DFT results

Within LAK on r2SCAN geometries, an O atom (bonded to 2 Ga and 1 Zn; 3.48 Å from the defect) at interstitial H (charge -1; as a hydroxyl; nearest metals Zn at 2.4 Å, Ga at 2.7 Å, In at 2.8 Å, In at 2.9 Å and Zn at 3.3 Å) in glassy InGaZnO4 (remark: such values missed their lab check; a learned potential made the glass; metals trap two of the electrons, and in HSE06 such forms are almost never as stable as charge +1; includes a lasting rearrangement of the glass) is found to have a quadrupole coupling C_Q of ¹⁷O of 4.06 MHz.
Within r2SCAN with semicore states, an O atom (bonded to 3 Ga at 1.85 to 1.96 Å) (the higher in coupling of 2 such) in glassy Ga2O3 (quenched structure 2, no defects) (remark: such values missed their lab check; a learned potential made the glass) is found to have a quadrupole coupling C_Q of ¹⁷O of 5.20 MHz.
An O atom (bonded to 2 In and 1 Ga; 3.39 Å from the defect) at interstitial H (charge +1; as a hydroxyl; nearest metals In at 2.5 Å, In at 2.7 Å, In at 2.7 Å, In at 2.9 Å and In at 3.0 Å) in amorphous indium-gallium oxide (3:1 In:Ga) was studied in HSE06 on r2SCAN geometries (remark: such values missed their lab check; a learned potential made the glass; includes a lasting rearrangement of the glass), where its quadrupole coupling C_Q of ¹⁷O equals 5.74 MHz.
An O atom (bonded to 1 In and 3 Zn; 1.71 Å from the defect) at interstitial H (charge -1; as a hydroxyl; nearest metals Zn at 2.1 Å, In at 2.4 Å, Zn at 2.5 Å, Zn at 2.6 Å and Zn at 2.9 Å) in amorphous In-Ga-Zn-O (In:Ga:Zn = 5:1:6) was studied in LAK on r2SCAN geometries (remark: such values missed their lab check; a learned potential made the glass; the structure isn't a minimum in HSE06; it may ionize in a larger cell; metals trap two of the electrons, and in HSE06 such forms are almost never as stable as charge +1; includes a lasting rearrangement of the glass), where its quadrupole coupling C_Q of ¹⁷O equals 2.49 MHz.
Within r2SCAN with semicore states, an O atom (bonded to 2 In and 1 Ga at 1.83 to 2.16 Å) in amorphous In-Ga-Zn-O (In:Ga:Zn = 2:1:1) (quenched structure 7, no defects) (remark: such values missed their lab check; a learned potential made the glass) is found to have a quadrupole coupling C_Q of ¹⁷O of 5.36 MHz.
Within r2SCAN with semicore states, an O atom (bonded to 2 In and 1 Ga at 1.88 to 2.32 Å) in amorphous In-Ga oxide (In:Ga = 1:1) (defect-free, quenched sample 1) (remark: such values missed their lab check; a learned potential made the glass) is found to have a quadrupole coupling C_Q of ¹⁷O of 4.77 MHz.
Within LAK on r2SCAN geometries, an O atom (bonded to 1 In and 2 Ga; to 1 In and 3 Ga without the defect; 2.33 Å from the defect) at an O vacancy holding one H (charge -1; as H on metal; the missing O was bonded to 2 In and 1 Ga; nearest metals In at 2.0 Å, In at 2.3 Å, Ga at 2.4 Å, Ga at 3.0 Å and Zn at 3.5 Å) in amorphous In-Ga-Zn-O (In:Ga:Zn = 3:1:2) (remark: such values missed their lab check; a learned potential made the glass; metals trap two of the electrons, and in HSE06 such forms are almost never as stable as charge +1) is found to have a quadrupole coupling C_Q of ¹⁷O of 2.56 MHz.
An O atom (bonded to 3 In; 2.85 Å from the defect) at an O vacancy holding one H (charge -1; as H on metal; the missing O was bonded to 3 In; nearest metals In at 1.8 Å, In at 1.9 Å, In at 2.1 Å, Ga at 3.5 Å and In at 3.7 Å) in amorphous In-Ga-Zn-O (In:Ga:Zn = 3:1:1) was studied in LAK on r2SCAN geometries (remark: such values missed their lab check; a learned potential made the glass; it may ionize in a larger cell; metals trap two of the electrons, and in HSE06 such forms are almost never as stable as charge +1), where its quadrupole coupling C_Q of ¹⁷O equals 4.62 MHz.
Within LAK on r2SCAN geometries, an O atom (bonded to 2 In, 1 Ga and 1 Zn; 2.72 Å from the defect) at an O vacancy holding one H (charge +1; as H on metal; the missing O was bonded to 3 In and 1 Ga; nearest metals Ga at 2.1 Å, In at 2.2 Å, In at 2.3 Å, In at 2.6 Å and Zn at 3.6 Å) in amorphous In-Ga-Zn-O (In:Ga:Zn = 3:2:1) (remark: such values missed their lab check; a learned potential made the glass) is found to have a quadrupole coupling C_Q of ¹⁷O of -2.92 MHz.
An O atom (bonded to 1 In and 2 Ga; 3.56 Å from the defect) at interstitial H (charge -1; as a hydroxyl; nearest metals In at 2.4 Å, In at 2.7 Å, In at 2.7 Å, In at 2.8 Å and In at 3.0 Å) in amorphous In-Ga oxide (In:Ga = 1:2) was studied in DFT (r2SCAN) (remark: such values missed their lab check; a learned potential made the glass; it may ionize in a larger cell; metals trap two of the electrons, and in HSE06 such forms are almost never as stable as charge +1; includes a lasting rearrangement of the glass), where its quadrupole coupling C_Q of ¹⁷O equals 5.38 MHz and its field-gradient asymmetry η equals 0.39.
An O atom (bonded to 3 In and 1 Zn at 1.97 to 2.52 Å) in amorphous In-Ga-Zn-O (In:Ga:Zn = 5:1:3) (quenched structure 1, no defects) was studied in DFT (r2SCAN) (remark: such values missed their lab check; a learned potential made the glass), where its quadrupole coupling C_Q of ¹⁷O equals 3.97 MHz and its field-gradient asymmetry η equals 0.65.
An O atom (bonded to 1 In and 3 Zn; to 1 In and 4 Zn without the defect; 3.40 Å from the defect) at an O vacancy holding one H (charge -1; as H on metal; the missing O was bonded to 4 Zn; nearest metals Zn at 1.3 Å, Zn at 1.7 Å, Zn at 1.7 Å, Zn at 2.8 Å and In at 3.3 Å) in amorphous indium-zinc oxide (1:3 In:Zn) was studied in LAK on r2SCAN geometries (remark: such values missed their lab check; a learned potential made the glass; it may ionize in a larger cell; metals trap two of the electrons, and in HSE06 such forms are almost never as stable as charge +1; includes a lasting rearrangement of the glass), where its quadrupole coupling C_Q of ¹⁷O equals 4.95 MHz.
An O atom (bonded to 1 In, 1 Ga and 1 Zn; 2.64 Å from the defect) at an O vacancy holding one H (charge -1; as H on metal; the missing O was bonded to 2 Ga and 1 Zn; nearest metals Zn at 1.7 Å, Ga at 1.8 Å, Ga at 2.6 Å, Zn at 2.9 Å and In at 3.2 Å) in amorphous In-Ga-Zn oxide (In:Ga:Zn = 2:1:2) was studied in LAK on r2SCAN geometries (remark: such values missed their lab check; a learned potential made the glass; it may ionize in a larger cell; metals trap two of the electrons, and in HSE06 such forms are almost never as stable as charge +1; includes a lasting rearrangement of the glass), where its quadrupole coupling C_Q of ¹⁷O equals 4.53 MHz.
Within HSE06 on r2SCAN geometries, an O atom (bonded to 1 Ga and 2 Zn; 3.10 Å from the defect) at interstitial H (charge -1; as a hydroxyl; nearest metals Ga at 2.4 Å, Zn at 2.5 Å, Zn at 2.5 Å, Zn at 2.6 Å and Zn at 3.0 Å) in amorphous Ga-Zn oxide (Ga:Zn = 1:2) (remark: such values missed their lab check; a learned potential made the glass; it may ionize in a larger cell; metals trap two of the electrons, and in HSE06 such forms are almost never as stable as charge +1) is found to have a quadrupole coupling C_Q of ¹⁷O of 5.60 MHz.
An O atom (of a hydroxyl; neighbours Ga at 1.89 Å (which has 3 O), Ga at 1.95 Å (4 O); H at 0.988 Å; 0.99 Å from the defect) at an O vacancy holding two H (charge +2; as one H on metal and a hydroxyl; the missing O was bonded to 1 Ga and 3 Zn; nearest metals Ga at 1.7 Å, Zn at 2.0 Å, Zn at 2.1 Å, Zn at 2.4 Å and Ga at 3.3 Å) in amorphous In-Ga-Zn-O (In:Ga:Zn = 1:3:6) was studied in DFT (r2SCAN) (remark: such values missed their lab check; a learned potential made the glass; includes a lasting rearrangement of the glass), where its quadrupole coupling C_Q of ¹⁷O equals 7.00 MHz and its field-gradient asymmetry η equals 0.42.
Within HSE06 on r2SCAN geometries, an O atom (bonded to 2 In and 1 Zn at 1.92 to 2.12 Å) in amorphous In-Ga-Zn oxide (In:Ga:Zn = 4:2:3) (defect-free, quenched sample 6) (remark: such values missed their lab check; a learned potential made the glass) is found to have a quadrupole coupling C_Q of ¹⁷O of 5.59 MHz.